DFT results

InGaZnO4 in a low-density amorphous state at 5.24 g/cm³, O atom (neighbours Zn at 1.93 Å (which has 4 O), Zn at 1.95 Å (4 O), In at 2.10 Å (5 O), Zn at 2.31 Å (4 O)), defect-free, quenched sample 8, 1 eV broadening, energy scale calibrated to ZnO's measured peak by r2SCAN with a full core hole (remark: not checked against measurements; a learned potential made the glass) → O K-edge σ_abs at peak 1 of 4 1.34 Mb, maximum cross-section σ_max of O K-edge absorption peak 2 of 4 0.66 Mb, O K-edge XANES intensity at the top of peak 3 of 4 (as a cross section) 0.58 Mb, O K-edge absorption cross section at the 4th of 4 peaks 0.49 Mb
α-cristobalite SiO2(101) with 4.9 single silanols per nm², band of the Hf-O stretch of OH bonded to Hf (mixed with the bend of OH bonded to Hf; the 2nd highest in wavenumber of 3 such; one mode per cell) at the reacting site before the step Hf-O-H* + AlMe3 → Hf-O-AlMe2* + CH4 (earlier: HfCl4 binds at O-H and loses Cl as HCl, then H2O replaces the grafted group's Cl with OH, releasing HCl (three times)), 1.6 nm² cell by PBEsol (remark: not checked against measurements; less sure, as it couples to atoms that were held) → IR intensity per cell with the field normal to the surface 1.4 km/mol
AlN (aluminum nitride) (space group P6_3mc, No. 186), Ti substituting for Al at a c-type threading screw dislocation (TSD), Burgers vector [0001], line along [0001], lowest core structure found, one defect per 10.0 Å of line by r2SCAN (remark: not checked against measurements) → charge transition level ε(+1/0) at the dislocation core, relative to the bulk VBM 2.39 eV, charge transition level ε(0/-1) at the dislocation core, relative to the bulk VBM 2.68 eV, (+1/0) transition level above the bulk valence band maximum for the defect in bulk material 3.23 eV, (0/-1) transition level above the bulk valence band maximum for the defect in bulk material 4.37 eV
hydroxyl-terminated α-Al2O3(0001) at a bridging OH coverage of 15.3 nm⁻², Co atom (in C5H5Co; bonded to 5 C, and to 3 O of the surface) of the adsorbed product of the step O-H* + CoCp2 → O-Co(C5H5)* + CpH, coverage 0.73 per nm² by HSE06 ΔSCF on r2SCAN+rVV10 geometries (remark: its lab check passed, but had no case like this; the program warned about the relaxation's electronic state; its calibration, in a metal, may not carry over; the product may have lower forms; less sure, as electrons probably drifted into a level that the hole pulls down; about the mean of a spin-split line; functionals disagree widely; less sure for a transition metal in a compound) → Co 2p3/2 BE (vs. E_vac of the adsorbate-free surface, one-point calibration to experiment) 785.23 eV
bare CoSi2(111) slab whose topmost trilayer is Si–Co–Si, surface Si atom (bonded to 3 Co and 2 Si, and to Cl of the adsorbate; 0.1 Å below the adsorbate-free surface's top heavy atom; one of 2 alike) beside intact adsorbed WOCl4, coverage 0.91 per nm² by PBEsol ΔSCF on r2SCAN+rVV10 geometries (remark: its lab check passed, but had no case like this; partly dissociated, with a bond stretched by over 18%; at best metastable, as a reacted form is lower) → Si 2p3/2 binding energy (referenced to the Fermi level, calibrated to one measured line) 99.56 eV, Si 2p3/2 binding energy shift relative to the substrate peak -0.01 eV
Al2 Sc1 (space group Fd-3m, No. 227), freestanding 0.65-nm-thick (111)-oriented thin film, 5 atomic layers, both faces Al-terminated and cut 1.64 Å above the next Sc layer by RPBE on rescaled r2SCAN geometries (remark: not checked against measurements) → formation energy per atom relative to the bulk compound at 0 K (chemical potential of excess atoms taken from aluminum metal) 0.286 eV per atom, excess energy per unit nominal surface area at 0 K with metallic aluminum as the reference for surplus atoms 0.81 J/m^2
GaAlAs2 (P-4m2) with Te on 1.56% of the As sites (3.4×10²⁰ cm⁻³), ordered alloy, periodic array of neutral dopants, at the undoped r2SCAN lattice, no spin-orbit coupling by r2SCAN (remark: the same calculation in HSE06 missed its lab check) → computed doping-induced band gap change between the host-like band edges 0.000 eV
Pt(MeCp)Me3 adsorbed on Si(111), with one Cl on each top Si atom, coverage 0.87 per nm², intact by r2SCAN+rVV10 → net Bader charge of the adsorbate 0.02 e, adsorption-induced vacuum level shift -0.06 eV
Pt(acac)2* + H* → Pt(acac)* + Hacac* on Pt(111), Hacac: acetylacetone (enol), acac: acetylacetonate by harmonic transition-state theory on r2SCAN+rVV10//rev-vdW-DF2 (remark: the same calculation in rev-vdW-DF2 missed its lab check on barriers; the saddle is only one stage's, and another may be higher; DFT didn't follow the whole path) → log10 of the forward rate constant in s⁻¹ at 200 °C, per site at unit coverages -2.9, log10 of the forward rate constant in s⁻¹ at 300 °C, per site at unit coverages -0.3, log10 of the forward rate constant in s⁻¹ at 400 °C, per site at unit coverages 1.6, common logarithm of the rate constant of the back reaction in s⁻¹ per site, at 300 °C and unit coverages 2.5
In2O3 (cubic, Ia-3) with a substitutional Te content of 9.5×10²⁰/cm³ (3.12% of In lattice sites), periodic array of neutral dopants, site beside 6 O, at the undoped r2SCAN lattice, site symmetry 3, no spin-orbit coupling by HSE06 on r2SCAN geometries (remark: not checked against measurements; another form is close in energy, and other methods may prefer it) → EF − EC 0.966 eV
CH3CH2O on Mo(110) in the presence of preadsorbed Cp (2.3 × 10¹⁴ cm⁻²), 1.75 nm² cell by rev-vdW-DF2 → d(O_ads–Mo_surf), shortest 2.15 Å, intramolecular C–H bond length of the adsorbed species 1.10 Å, C–C bond length in the adsorbate 1.51 Å, intramolecular C–O bond length of the adsorbed species 1.44 Å
the gas-phase reaction MoOCl4 + Si(CH3)(OSiH3)3 → MoO(CH3)Cl3 + SiCl(OSiH3)3, second reactant: a molecular model of a methyl; surface modeled: a low-k organosilicate by ωB97M-V//ωB97X-D3(BJ) (remark: not checked against measurements) → free enthalpy of reaction ΔrG at 100 °C and 1 bar -20.2 kJ/mol, free enthalpy of reaction ΔrG at 200 °C and 1 bar -21.9 kJ/mol, free enthalpy of reaction ΔrG at 300 °C and 1 bar -23.5 kJ/mol, free enthalpy of reaction ΔrG at 400 °C and 1 bar -25.0 kJ/mol
reaction of H3O⁺(aq) with the HfO2 model cluster Hf(OH)3-OHf(OH)3 that hydrolyzes the Hf–O bond, 2 further explicit waters, etchant at 1 mol/L, hydrolysis by ωB97M-V/SMD//B3LYP-D4 (remark: this method missed its lab check; includes the metal's uptake of water; the metal may hold too few waters; forms with a further bridge, which can be much lower, were left out) → Gibbs free energy of association of the separated reactants into the reactant complex at 25 °C -114.0 kJ/mol, Gibbs free energy of activation for Hf–O bond cleavage at 25 °C relative to the separated reactants -59.3 kJ/mol, G_rel of the product complex (25 °C, reference: infinitely separated reactants) -69.6 kJ/mol
single Ti adatom on clean NiSi(010) (Pnma setting with b as the shortest axis) by r2SCAN+rVV10 (remark: the adatom is metastable, as it's lower once it enters or rearranges the surface; probably depends on the cell's size; the thin slab distorts; the surface is metastable, as it has a lower form) → distance to the closest Ni atom at the energetically most favorable site 2.42 Å, height above the topmost atom of the clean surface at the most stable adsorption site 0.92 Å, Bader charge in the most favourable adsorption site 1.28 e, magnitude of the Hirshfeld atomic spin population N↑ − N↓ of the adatom at the minimum-energy site 0.69 μ_B
h-BN (space group P63/mmc), Be on B's site next to C on B's site, at the measured lattice, charge 0, atom: Be with 3 N at 1.53 to 1.59 Å, part of the defect by r2SCAN ΔSCF (remark: such values missed their lab check, which had only other elements; functionals differ on Be's initial-state shifts) → initial-state contribution to the Be 1s core-level shift relative to substitutional Be on the B site in charge state -1 1.44 eV, core-hole screening contribution to the Be 1s binding-energy shift with respect to substitutional Be_B with charge -1 0.00 eV
gas-phase ligand exchange SiH(CH3)3 + Si(CH3)3(N(CH3)2) → SiH(CH3)2(N(CH3)2) + Si(CH3)4 by ωB97M-V//ωB97X-D3(BJ) (remark: not checked against measurements) → enthalpy of reaction at 298 K 1.0 kJ/mol, free enthalpy of reaction ΔrG at 100 °C and 1 bar 3.2 kJ/mol, free enthalpy of reaction ΔrG at 200 °C and 1 bar 3.8 kJ/mol, free enthalpy of reaction ΔrG at 300 °C and 1 bar 4.4 kJ/mol, free enthalpy of reaction ΔrG at 400 °C and 1 bar 5.0 kJ/mol